First-principles data

Compound	Case	Functional	Bond length from Ge to F [Å]	Bond length from Ge to hydroxide [Å]	Bond length from Ge to water [Å]
aqueous [GeF2(OH)2(H2O)2]	octahedral, singlet	B3LYP-D4/C-PCM with no outer waters	1.814	1.814	2.103